Simulation summary

DFT (r2SCAN) run on amorphous In-Zn oxide (In:Zn = 2:1), O atom (bonded to 1 In and 2 Zn; 1.79 Å from the defect) at interstitial H (charge -1; as a hydroxyl; nearest metals Zn at 2.5 Å, In at 2.6 Å, In at 2.6 Å, Zn at 2.7 Å and In at 2.9 Å) (remark: such values missed their lab check; a learned potential made the glass; it may ionize in a larger cell; metals trap two of the electrons, and in HSE06 such forms are almost never as stable as charge +1; includes a lasting rearrangement of the glass) finished: electric quadrupole coupling constant C_Q of the O-17 nucleus = 4.82 MHz, electric field gradient asymmetry parameter = 0.31